Simulation summary

Crystal	Space group	Functional	Remark	Highest-frequency Γ mode without LO–TO splitting [cm⁻¹]
Hf4Co7Ge6	Im-3m, No. 229	r2SCAN meta-GGA	without LO-TO splitting	307
lithium tantalate	R3m, No. 160	r2SCAN meta-GGA	has imaginary modes; without LO-TO splitting	703
Ba7Ti2Ta4O21	R-3m, No. 166	r2SCAN meta-GGA	without LO-TO splitting	863
gamma-CuMoO4	P-1	r2SCAN meta-GGA	without LO-TO splitting	972
Hg2CdTe2S	Cmc21, No. 36	r²SCAN+rVV10	without LO-TO splitting	273
Cu4CdZnSn2S8	P-42m	r2SCAN meta-GGA	without LO-TO splitting	356
ZnFe(O2)F5	Imma, No. 74	r²SCAN+U	without LO-TO splitting	1626
Ca2Cr3O8	P-1, No. 2	r²SCAN+U	without LO-TO splitting	703
SrMgZnF6	P-31c, No. 163	r2SCAN meta-GGA	without LO-TO splitting	524
Pt2NiGe	Fmmm, No. 69	r2SCAN meta-GGA	without LO-TO splitting	246
MnP-type molybdenum monoarsenide	-	r2SCAN meta-GGA	without LO-TO splitting	281
CsKPaBr6	P-31c, No. 163	r²SCAN+rVV10	has imaginary modes; without LO-TO splitting	203
Cu3GeO4	Pmn21, No. 31	r2SCAN meta-GGA	without LO-TO splitting	762
Pd21Ge8	I41/a, No. 88	r2SCAN meta-GGA	without LO-TO splitting	244
Ba2MnAs2	Ibam, No. 72	r²SCAN+rVV10	without LO-TO splitting	213
AgZnAsO4	I-4, No. 82	r2SCAN meta-GGA	without LO-TO splitting	831
CASN	P21, No. 4	r2SCAN meta-GGA	without LO-TO splitting	914
manganese(II) hydrogen sulfate	P21/c, No. 14	r²SCAN+U	without LO-TO splitting	3319
CuAuGa2Te4	I-4, No. 82	r²SCAN+rVV10	without LO-TO splitting	213
potassium neodymium tetraphosphate	P21, No. 4	r2SCAN meta-GGA	without LO-TO splitting	1328
VRuAs	F-43m, No. 216	r2SCAN meta-GGA	without LO-TO splitting	259
Ca3Fe2O5Cl2	I4/mmm, No. 139	r²SCAN+U+rVV10	has imaginary modes; without LO-TO splitting	792
AlB2-type tantalum diboride	P6/mmm, No. 191	r2SCAN meta-GGA	without LO-TO splitting	808
Sr4BiAsO	I4mm	r²SCAN+rVV10	without LO-TO splitting	320